At the rev-vdW-DF2 level, an ordered monolayer of the phosphonic acid C12H24F3O3P (R-PO(OH)2 → RPO3H* + ½ H2, R = 12,12,12-trifluorododecyl) on clean Ru(0001) (packing density 4.54 molecules/nm², 2 per supercell) (remark: not checked against measurements) shows a SAM formation energy per molecule vs the unfunctionalized surface and gas-phase precursor (negative if exothermic) of -3.03 eV, an energy change per unit area on reaction of the gas with the uncoated surface (negative if energy is released) of -13.7 eV/nm² and a surface work function prior to functionalisation of 5.34 eV.
At the HSE level, interstitial H in a non-crystalline In-Ga-Zn mixed oxide (In:Ga:Zn = 4:2:3 by moles of metal) (168-atom supercell, sample 4, E$_{F}$ at the CBM, referenced to ½H$_{2}$) (remark: a learned potential made the glass; the activation energy is too high, to judge by measurements) shows a formation energy of the most stable site plus percolation barrier for migration, charge +1 of 0.24 eV.
At the r2SCAN+rVV10 level, the reaction Ti(NMe2)4 → C8H23N4Ti* + H* (by C-H scission; Ti(NMe2)4 = tetrakis(dimethylamido)titanium) on bare W(110) (1.13 nm² cell) (remark: this method missed its lab check on barriers) shows an E$_{TS}$ − E$_{IS}$, with the adsorbed state as initial state (IS) of 0.36 eV and an apparent activation energy relative to the separated reactants of -3.48 eV.
According to ωB97M(2)//PBE0-D3(BJ), the gas-phase reaction AlH2(NEt2) → AlH2 + NEt2 (remark: not checked against measurements) has a BDE at 298 K of 399.5 kJ mol⁻¹.
According to r²SCAN, an H at an O vacancy site in amorphous In Sn oxide with In and Sn in the atomic ratio 9:1 (defect charge -1, three In–H bonds of 1.90, 2.19 and 2.21 Å, nearest O at 2.66 Å from H) (remark: a learned potential made the glass; this method's wavenumbers just missed their lab check) has a highest hydrogen mode frequency, harmonic of 1282 cm-1 and a Bader atomic charge of H of -0.48 e.
According to HSE, wz-AlN with a cation-site Ga concentration of 83.3% (0 GPa, Ga$_{40}$Al$_{8}$N$_{48}$ quasirandom supercell, single configuration) (remark: the same calculation in r2SCAN+rVV10 missed its lab check) has a thickness-extensional coupling factor squared, k_t² of 2.1 %.
According to HSE, an O vacancy with added H near the interface of amorphous SiO2 on amorphous InGaZnO4 (model 2) (2.1 Å into the amorphous InGaZnO4 from interface 2) (remark: one site in one model; a lower structure may be missing; the passivant doesn't stay bonded at the defect; its depth differs with its charge; not checked against measurements) has a binding energy E$_{b}$ referenced to an isolated H atom, positive for a bound state, for the Fermi level at the valence band maximum of amorphous InGaZnO$_{4}$ of 5.10 eV, an E$_{bind}$ of H (isolated-atom reference, positive = stable against loss of the atom), E$_{F}$ at mid-gap of amorphous InGaZnO$_{4}$ of 3.79 eV and an energy released on binding a free H atom, with the Fermi level at the conduction-band minimum of amorphous InGaZnO$_{4}$ of 2.48 eV.
At the r²SCAN level, the four-layer hexagonal inclusion on (111) in ZnTe [No. 216] (two-interface total) shows an excess volume per unit fault area, ΔV/A of 0.069 Å and a change in electron potential energy across the fault in the direction of the cation face of -0.036 eV.
At the HSE06 on r2SCAN+rVV10 geometries level, wz-Al$_{0.67}$Sc$_{0.33}$N with a cation-site Lu concentration of 16.7% (0 GPa, Al$_{24}$Sc$_{16}$Lu$_{8}$N$_{48}$ quasirandom supercell, single configuration) (remark: this method missed its lab check) shows a calculated bandgap energy (counting any defect levels) of 4.07 eV.
According to scalar-relativistic r2SCAN, an isolated neutral Cs–Pb atom pair (lowest-lying state found, unrestricted orbitals) has a ⟨S**2⟩ at r = 0.4 Å of 0.75, a ⟨S**2⟩ at r = 0.45 Å of 0.75, a ⟨S**2⟩ at r = 0.5 Å of 0.75, a ⟨S**2⟩ at r = 0.6 Å of 0.75, a ⟨S**2⟩ at r = 0.7 Å of 3.76 and a ⟨S**2⟩ at r = 0.8 Å of 8.77.
At the harmonic transition-state theory on optB88-vdW//rev-vdW-DF2 level, CH$_{3}$C(CH$_{2}$)N* → CH$_{3}$C(CH)N* + H* on Al/Ni-terminated NiAl(110) (remark: the same calculation in rev-vdW-DF2 missed its lab check on barriers) shows a decadic logarithm of the forward rate coefficient in s⁻¹ at 200 °C of 6.1, a decadic logarithm of the forward rate coefficient in s⁻¹ at 300 °C of 7.3, a decadic logarithm of the forward rate coefficient in s⁻¹ at 400 °C of 8.2 and a log10 of the reverse rate coefficient in s⁻¹ per surface site at 300 °C, for unit coverages of the reacting species of 8.3.
At the r2SCAN+rVV10 level, a cluster of 3 Mo atoms on a MoS$_{2}$ monolayer (lowest in energy among the flat-lying isomers) (remark: the flat form isn't level) shows a shortest Mo-Mo bond length in the cluster of 2.09 Å, a distance to the nearest surface S atom of 2.28 Å, a total Bader charge of the cluster of 1.45 e, a net spin magnetisation of the cluster by Hirshfeld partitioning of 1.3 Bohr magnetons and an E$_{adh}$ (vs. isolated cluster at its as-adsorbed geometry, positive if bound) of 3.70 eV.
According to HSE, PtYSi [No. 62] (at the r2SCAN equilibrium geometry, lattice constants ordered b < a < c) has an average carrier speed at the Fermi level of 6.82 ×10⁵ m/s.
According to DD-PBE0 on r2SCAN+rVV10 geometries, perovskite SrTiO$_{3}$:Zr (7 Zr_Ti per 8 f.u.) (single SQS, zero stress, space group P$\bar{1}$) (remark: not checked against measurements) has a calculated bandgap energy of 4.98 eV.
According to GGA-PBEsol, perovskite LaAlO3 (stress-free, space group Imma, pseudocubic axes a ≤ b ≤ c) has a cell parameter a of 3.770 Å, a b-axis length of 3.784 Å, a lattice parameter c of 3.784 Å and a cell volume per formula unit of 53.98 Å^3.
At the RPBE + a Boltzmann size-effect model level, CrB-type TaB (no grain boundaries, completely diffuse surface scattering, orientation average) (remark: not checked against measurements; its bulk resistivity comes from a calculation that missed its lab check) shows a resistivity at 295 K for a film thickness of 5 nm of 23.8 μΩ·cm, a resistivity at 295 K for a film thickness of 10 nm of 17.2 μΩ·cm, a resistivity at 295 K for a film thickness of 20 nm of 13.5 μΩ·cm and a resistivity at 295 K for a film thickness of 50 nm of 11.2 μΩ·cm.